Simulation summary

Experiment gives Cs2SnI3Br3 (cubic, Fm-3m) a band gap of 1.43 eV. Calculations on Cs2SnI3Br3 (Pmn21) with HSE06 yield a computed band gap of 1.32 eV.
Experimentally, TlInS2 (C2/c) has a band gap of 2.2 eV (indirect). Calculations on TlInS2 (I-4m2) with HSE06 yield a computed band gap of 2.13 eV.